DFT results

Q: What does DFT (PBE) give for the (11-20) surface of TiTaCN [R3m] (6.1 Å film) (remark: doubtful: it includes the strain energy of another functional's geometry)?
A: The E_surf is 3.05 J/m^2.